- antipolar Pbca HfO2 (010) slab in vacuum (4 cation layers), indexed with a = 10.0 Å, b = 5.2 Å, c = 5.0 Å, no adsorbates: PBEsol on r²SCAN+rVV10 geometries (remark: not checked against measurements) energy of the parent bulk crystal relative to the bulk monoclinic (P21/c) phase 42.3 meV per cation
- vacuum-separated ZrO2 (011) slab containing 12 cation planes and constructed from the non-centrosymmetric orthorhombic structure (space group Pca2_1), bulk P ∥ c, clean slab, +/− faces set by P as cut: LDA on r²SCAN+rVV10 geometries (remark: not checked against measurements) energy of the parent bulk crystal relative to the bulk monoclinic (P21/c) phase 40.1 meV per cation
- free-standing (110) slab of tetragonal (P42/nmc) Hf0.5Zr0.5O2 with 4 cation layers, indexed with a = 3.6 Å, b = 3.6 Å, c = 5.2 Å, Hf and Zr on alternating planes, each surface with 2 × (2 F in place of one O) per 26 Å²: LDA on r²SCAN+rVV10 geometries (remark: not checked against measurements) energy of the parent bulk crystal relative to the bulk monoclinic (P21/c) phase 84.7 meV per cation